In₂Pd₃Zn in P4/mmm, no. 123 | HSE (remark: without LO-TO splitting) | highest-frequency Γ mode without LO–TO splitting 165 cm⁻¹
CaLaNi₂Si₄ in Amm2, no. 38, +1% biaxial strain parallel to (100) | GGA-PBEsol | calculated E_gap 0.00 eV
Na₂SnGeBr₆ in R3, no. 146 | EV93 | calculated lowest direct band-gap energy E_dir 1.955 eV
CuAl in P6/mmm, no. 191 | HSE | ΔEf -0.14 eV atom⁻¹ [lab value: CuAl (C2/m): formation enthalpy = -9.8 kcal/mol (298 K)]
Cu5Ge in C2/m | WC (remark: doubtful: it includes the strain energy of another functional's geometry) | ΔEf -0.01 eV atom⁻¹
Zn₅Se₄Te in C2/m, no. 12 | MVS | density of states within about 0.2 eV of the Fermi energy 0.075 states/eV per atom
PtNiSe₄ in C2/m, no. 12, lattice parameters set to PtNiS₄ values | rVV10 | calculated E_gap 0.00 eV
CsRb₂Br₃F₆ in C2/m, no. 12 | HSE | hole effective mass (harmonic mean over directions) 3.219 m_0 | highest Γ-point phonon frequency of the simulation cell 475.5 cm⁻¹ | E_mix (ref. RbBrF₂ and CsBrF₂, both R-3m) 0.511 meV/atom
ScZrRuPt in F-43m, no. 216, -1% biaxial strain parallel to (001) | HSE | calculated E_gap 0.00 eV
lead polonide in F-43m, no. 216 | HSE (remark: without LO-TO splitting) | highest-frequency Γ mode without LO–TO splitting 89 cm⁻¹
Zr₃Mg in Pmmm, no. 47, lattice parameters set to Zr₃Zn values | r²SCAN-L (remark: doubtful) | average Fermi velocity 2.859 10⁵ m/s
NaPN2 in Fd-3m | PBEsol+D3(BJ) (remark: doubtful: it includes the strain energy of another functional's geometry) | ΔEf -0.49 eV atom⁻¹
BaAgF₆ in R-3m, no. 166 | LDA | calculated E_gap 0.00 eV
HfTa2N in P4/nmm | OFR2 | calculated E_gap 0.00 eV
BaSrHf₂O₆ in R3, no. 146, under 10 GPa | r²SCAN | lattice parameter a 5.594 Å | c 15.83 Å | density 7.874 g/cc | mean distance to the closest neighbouring atom 2.114 Å | min. O–1NN distance 2.016 Å | longest O bond length in the first coordination shell 2.127 Å
Ni₃Cu₂Pt in C2/m, no. 12 | AM05 (remark: doubtful: it includes the strain energy of another functional's geometry) | ΔEf 0.01 eV atom⁻¹